Calculated properties

We ran r2SCAN meta-GGA on Nb₆OsAl (Pm3̄) and found that its density is 9.37 g/cc, its energy above the convex hull of competing phases is -13 meV/atom, its cohesive energy per atom is 6.59 eV per atom and its total density of states (TDOS) at EF is 0.71 per eV per atom.
We ran r2SCAN meta-GGA on GdPdZn (P6̄2m) and found that its density is 9.18 g/cc, its energy above the convex hull of competing phases is 11 meV/atom, its cohesive energy per atom is 3.91 eV per atom and its total density of states (TDOS) at EF is 0.67 per eV per atom.
When cobalt blue (CoAl₂O₄) is calculated with r2SCAN+U, the density is 4.41 g/cc and the energy above the convex hull of competing phases is -54 meV/atom. Experiment gives it a density of 4.44 g/cm³ (spinel, X-ray density).
When CePd₂In₆Sn (I4/mmm) is calculated with r2SCAN+rVV10, the density is 8.35 g/cc, the energy above the convex hull of competing phases is -4 meV/atom, the cohesive energy per atom is 3.79 eV per atom and the total density of states (TDOS) at EF is 0.42 per eV per atom.